{"compound": "CsRbNa4Ag6P4", "space_group": "P2/m, #10", "method": "r2SCAN", "ρ_calc [g/cc]": 4.635, "average distance from each atom to its closest neighbor [Å]": 2.748, "unit-cell edge length a [Å]": 7.511, "b lattice parameter [Å]": 5.775, "c lattice constant [Å]": 9.461, "angle β between the conventional lattice vectors a and c [degrees]": 109.3}
{"compound": "In2Sn2BiSb", "space_group": "Pm", "method": "r2SCAN", "ρ_calc [g/cc]": 7.324, "average distance from each atom to its closest neighbor [Å]": 3.046, "average distance d_avg from Sb to the 6 nearest atoms [Å]": 3.056, "average distance d_avg from Bi to the 6 nearest atoms [Å]": 3.130}
{"compound": "Ru3OsTe4Se4", "space_group": "C2/m, #12", "method": "r2SCAN", "ρ_calc [g/cc]": 8.683, "average distance from each atom to its closest neighbor [Å]": 2.540, "unit-cell edge length a [Å]": 10.32, "b lattice parameter [Å]": 7.861, "c lattice constant [Å]": 7.876, "angle β between the conventional lattice vectors a and c [degrees]": 127.8}
{"compound": "Mn2PdPtTe8", "space_group": "C2/m, #12", "method": "PBEsol", "ρ_calc [g/cc]": 8.271, "average distance from each atom to its closest neighbor [Å]": 2.625, "unit-cell edge length a [Å]": 10.77, "b lattice parameter [Å]": 7.795, "c lattice constant [Å]": 8.667, "angle β between the conventional lattice vectors a and c [degrees]": 127.8}
{"compound": "ZrTaSi2C4", "space_group": "P1", "method": "r2SCAN", "ρ_calc [g/cc]": 6.339, "average distance from each atom to its closest neighbor [Å]": 1.947, "unit-cell edge length a [Å]": 5.959, "b lattice parameter [Å]": 5.972, "c lattice constant [Å]": 6.589, "average distance d_avg from Ta to the 5 nearest atoms [Å]": 2.189}
{"compound": "HfScGe2Sb2", "space_group": "Imma, #74", "method": "r2SCAN", "ρ_calc [g/cc]": 8.078, "average distance from each atom to its closest neighbor [Å]": 2.829, "unit-cell edge length a [Å]": 5.371, "b lattice parameter [Å]": 5.373, "c lattice constant [Å]": 17.44, "average distance d_avg from Hf to the 9 nearest atoms [Å]": 2.947}
{"compound": "TlHgInBr5Cl", "space_group": "P1, #1", "method": "r2SCAN", "ρ_calc [g/cc]": 5.095, "average distance from each atom to its closest neighbor [Å]": 2.665, "unit-cell edge length a [Å]": 6.815, "b lattice parameter [Å]": 7.103, "c lattice constant [Å]": 7.272, "average distance d_avg from Cl to the 2 nearest atoms [Å]": 2.729}
{"compound": "Sc6Ru3Ir2", "space_group": "Immm, #71", "method": "r2SCAN", "ρ_calc [g/cc]": 8.159, "average distance from each atom to its closest neighbor [Å]": 2.739, "unit-cell edge length a [Å]": 4.544, "b lattice parameter [Å]": 6.328, "c lattice constant [Å]": 13.55, "average distance d_avg from Ir to the 8 nearest atoms [Å]": 2.770}